crystal  symmetry  functional  orbital magnetic moment of vanadium with spins along c [μB]  orbital magnetic moment of vanadium with spins along the a axis [μB]
VNi9Zn2  P4/mmm  r2SCAN + spin-orbit coupling  -0.002  -0.001